PBE run on NbMoAs4 (Cm) finished: DOS within ~0.2 eV of E_F = 0.485 states/eV per atom
r2SCAN run on FeB-type zirconium monosilicide finished: DOS within ~0.2 eV of E_F = 0.238 states/eV per atom